Computed values

Crystal & Method & Remark & log10(k$_{f}$/s⁻¹) at 200 °C, per site at unit coverages & log10(k$_{f}$/s⁻¹) at 300 °C, per site at unit coverages & log10(k$_{f}$/s⁻¹) at 400 °C, per site at unit coverages & Base-10 logarithm of the per-site reverse rate constant in s⁻¹ at 300 °C and unit coverages \\
\hline
conversion of adsorbed RuCl4 and adsorbed AlCl2 into adsorbed AlCl3 and adsorbed RuCl3 on Al/Ru-terminated RuAl(110) & harmonic transition-state theory on r2SCAN+rVV10//rev-vdW-DF2 & the same calculation in rev-vdW-DF2 missed its lab check on barriers; the energy of spin polarization is rev-vdW-DF2's; close to its periodic image, so may depend on the cell's size; the saddle is only one stage's, and another may be higher; DFT didn't follow the whole path; the slab's lower magnetic state isn't used & 4.4 & 6.0 & 7.1 & 7.7 \\
reaction of Al(N(CH$_{3}$)$_{2}$)2* with ZrI$_{4}$* to Al(N(CH$_{3}$)$_{2}$)2I* + ZrI$_{3}$* on the Al-terminated (110) face of D023 ZrAl$_{3}$ & harmonic transition-state theory on rev-vdW-DF2 & this method missed its lab check on barriers & 6.8 & 7.8 & 8.5 & 9.6 \\